r2SCAN with semicore states gives a Zn atom (bonded to 4 O at 1.89 to 2.11 Å) (the highest in coupling of 3 such) in amorphous Ga-Zn mixed oxide with a molar Ga-to-Zn ratio of 1:5 (quenched, defect-free, sample ID 3) (remark: such values missed their lab check; a learned potential made the glass) a ⁶⁷Zn quadrupole coupling C_Q (eQV_zz/h) of 26.0 MHz.